amorphous SiO2 with 4.1 OH/nm², reaction O-H* + Hf(MeCp)2Me(OMe) → O-Hf(MeCp)2(OMe)* + CH4 (Hf(MeCp)2Me(OMe) = methoxo(methyl)bis(methylcyclopentadienyl)hafnium) at a full inhibitor layer of bis(dimethylamino)dimethylsilane (bound by SiMe2(NMe2)2 + H* → SiC4H12N* + C2H7N; 2.1 per nm²), at a gas pressure of 10 Pa, in a 1.45 nm² simulation cell by transition-state theory on optB88-vdW//r2SCAN+rVV10 (remark: not checked against measurements; one patch of a glass that a learned potential made; the slab has a lower form; with estimated vibrations) → Arrhenius activation energy of the reaction from the adsorbed state (250 °C) 1.51 eV, log10 of the rate constant of the reaction from the adsorbed state in s⁻¹ (250 °C) -1.8, log10 of the reverse rate constant in s⁻¹ (250 °C) 7.1, log10 of the reaction probability per collision (250 °C) -9.3